Simulation summary

Compound, Case, Method, Remark, Areal density of contacts from the film's Zr to the electrode's Ta [per nm²], Shortest length of contacts from the film's Zr to the electrode's Ta [Å], Mean length of contacts from the film's Zr to the electrode's Ta [Å]
a shorted capacitor of polar (Pca21) Hf0.5Zr0.5O2 (001) between Mo(110) electrodes, "8 cation planes thick, ordered alloy, bcc Mo strained to fit the film, abrupt single-domain model, polarization counted from cubic fluorite, with Ta in place of the metal of the electrode's first plane at its top interface, polarized away from the top interface, at the interface that the polarization points away from", r2SCAN+rVV10, not checked against measurements, 13.9, 3.06, 3.47